Compound & Space group & System & Theory & Result & experiment \\
\hline
Ba$_3$Mo$_2$As$_4$ & C2/m, no. 12 & - & r²SCAN & formation energy -0.91 eV/atom & - \\
YB & Cmcm, no. 63 & - & r²SCAN & volume 18.3 Å³/atom & - \\
paramontroseite VO2 & Pnma & (001) surface & r²SCAN & work function 5.73 eV & VO2 (P21/c): work function = 4.81 eV \\
SrInSbO$_5$ & Fddd, no. 70 & NM calculation & r²SCAN & density 6.24 g/cm³; cohesive energy 4.78 eV/atom & - \\